DFT results

According to DFT-r2SCAN, an O atom (bonded to 2 Ga and 2 Zn; 3.61 Å from the defect) at an O vacancy (charge +2; the missing O was bonded to 2 Ga and 2 Zn; nearest metals Ga at 2.5 Å, Zn at 2.6 Å, Zn at 3.0 Å, Ga at 3.1 Å and Zn at 3.1 Å) in amorphous oxide of Ga and Zn in the atomic ratio 1:1 (remark: such values missed their lab check; a learned potential made the glass) has a quadrupole coupling C_Q of ¹⁷O of -3.28 MHz and a field-gradient asymmetry η of 0.51.
According to PBEsol on r2SCAN geometries, Tl dissolved interstitially in a-SiCN:H with 39% H (mean over cells' lowest sites) (remark: not checked against measurements; the glass is a bond-switching model) has a transition level above valence band (+1/0) of 2.28 eV.
At the B2GP-PLYP-D3(BJ)//ωB97X-D3(BJ) level, IrF2Cl⁻ formation by electron attachment to gas-phase IrF2Cl2 with loss of a neutral chlorine atom (remark: not checked against measurements; a ground state's spin is unsure) shows a thermochemical threshold energy at 0 K of -0.57 eV.
At the r2SCAN+rVV10 level, a Pca2_1 Hf0.5Zr0.5O2 (101) slab in vacuum (8 cation layers) (polar axis c, Hf and Zr in alternate planes, at +3% biaxial strain, bare) (remark: not checked against measurements; it may have no barrier to the lower form; only metastable; the k-mesh can miss a band edge) shows an electron affinity (from the bulk band edge, polarization's positive face) of 1.43 eV and an electron affinity (from the bulk band edge, polarization's negative face) of 2.51 eV.
According to harmonic transition-state theory on rev-vdW-DF2, SiF2CH3* → SiFCH3* + F* on the Si-terminated NbSi2(10-12) surface (remark: this method missed its lab check on barriers) has a log10 of the forward rate constant in s⁻¹ (200 °C) of 8.7, a log10 of the forward rate constant in s⁻¹ (300 °C) of 9.4, a log10 of the forward rate constant in s⁻¹ (400 °C) of 9.9 and a log10 of the backward rate constant in s⁻¹ (300 °C, per site at unit coverages) of 11.3.
According to PBE0-D3(BJ)//ωB97X-D3(BJ), gaseous ReO2(OMe) (name: methoxodioxorhenium) (remark: not checked against measurements) has a vertical ionization energy of 9.15 eV, an adiabatic ionization energy of 8.94 eV, a vertical electron affinity of 1.04 eV, an adiabatic electron affinity of 1.64 eV and an anion vertical detachment energy of 2.28 eV.
At the DFT-r2SCAN level, a recoiling Al atom in AlN (P63mc) (wurtzite structure, bonded to 4 N, 192-atom cell at 0 K, kicked about 3° off the line of one of its bonds, away from that neighbour, 67° from pointing at a bonded neighbour, 72° from the c axis, on a line that passes 1.3 Å from the Al atom 4.2 Å ahead, one trajectory after a recoil of 29.7 eV) (remark: not checked against measurements) shows a potential energy over the perfect crystal's (at the trajectory's highest frame) of 22.97 eV.
According to r2SCAN+rVV10, AbC AcB-stacked antiparallel bilayer SnSe2 (at +4% biaxial strain, sites lettered from the bottom, anions in capitals) (remark: not checked against measurements) has a valence band maximum relative to the vacuum above (at 0.41 of the way from Γ to K) of -6.422 eV, a share of the valence band maximum on layer 1 from the bottom of 50 %, a share of the valence band maximum on layer 2 from the bottom of 50 %, a conduction band minimum relative to the vacuum above (at M) of -5.501 eV, a share of the conduction band minimum on layer 1 from the bottom of 32 % and a share of the conduction band minimum on layer 2 from the bottom of 68 %.